Calculated properties

formula; space group; system; method; nearest-neighbor F-S distance (charge state +1) [Å]; nearest-neighbor F-S distance (charge state -1) [Å]
tungstenite (WS₂); P6₃/mmc; F interstitial; DD-RSH-CAM; 1.56; 2.46